Within HSE06 on r²SCAN geometries, an In atom (with a share of the trapped electrons; neighbours O at 2.09, 2.13, 2.22 and 2.23 Å; nearest metal In at 2.72 Å; 3.64 Å from the defect) at interstitial H (charge -1; as a hydroxyl; nearest metals Ga at 2.4 Å, Zn at 2.6 Å, In at 2.8 Å, Zn at 3.3 Å and Zn at 3.4 Å) in amorphous InGaZnO4 of low density (4.75 g/cm³) (remark: such values missed their lab check, which had only other elements; a learned potential made the glass; metals trap two of the electrons, and in HSE06 such forms are almost never as stable as charge +1; includes a lasting rearrangement of the glass; the sign means little, as η is near 1) is found to have a quadrupole coupling C_Q of ¹¹⁵In of -278 MHz and a field-gradient asymmetry η of 0.98.